When orthorhombic YSc2Rh [#63] is calculated with DFT (r2SCAN), the distance between the nearest scandium and rhodium atoms is 2.69 Å and the distance between the nearest yttrium and rhodium atoms is 2.94 Å.
When tetragonal Sc2Ru5InB2 [#127] is calculated with DFT (r2SCAN), the distance between the nearest ruthenium and boron atoms is 2.17 Å, the distance between the nearest ruthenium and indium atoms is 2.71 Å and the distance between the nearest scandium and boron atoms is 2.71 Å.